Computed values

r2SCAN+rVV10 run on ZrSnF6 (P2/c, no. 13) finished: static k value = 17.2
r2SCAN+rVV10 run on defect chalcopyrite HgGa2S4 (I-4) finished: static k value = 11.0
r2SCAN+rVV10 run on SrS3O10 (P1, no. 1) finished: static k value = 5.5
r2SCAN+rVV10 run on RbGeICl2 (Cm) finished: static k value = 16.2
r2SCAN+rVV10 run on Na2PtC2 (P-3m1, no. 164) finished: static k value = 12.9
r2SCAN meta-GGA run on LiLuO2 (Pnma, no. 62) finished: static k value = 14.4
r2SCAN meta-GGA run on tetragonal Na3PO4 finished: static k value = 6.8
r2SCAN+rVV10 run on TlLu(SO4)2 (P-3, no. 147) finished: static k value = 10.3